Formula	Symmetry	Functional	Electron density of states mass [m_e]	Effective density of conduction states at 300 K [per cm³]	Distance to the next conduction band [eV]	Hole mass [m_e]	Hole density of states mass [m_e]	Effective density of valence states at 300 K [per cm³]
Mg4B6O12S	No. 217	DFT-r2SCAN	0.51	9.1e+18	2.32	3.2	6.2	3.8e+20